DFT results

When Cs₅RbZnCoO₅ (Cm) is calculated with DFT-HSE06, the size of the largest magnetic moment inside any cobalt atomic sphere is 2.40 μ_B and the size of the largest magnetic moment inside any oxygen atomic sphere is 0.16 μ_B.
When Sc₃VFe₈ (R3m) is calculated with DFT-r2SCAN, the magnetization M is 1.13 μB per atom.
When Na₂TiO₂F (C2/m) is calculated with DFT-HSE06, the computed energy band gap is 2.38 eV.
When Mg₂VPd₈ (C2/m) is calculated with DFT-r2SCAN, the ⟨V_Bader⟩(Mg) is 5.5 Å3, the ⟨V_Bader⟩(V) is 10.3 Å3 and the ⟨V_Bader⟩(Pd) is 18.1 Å3.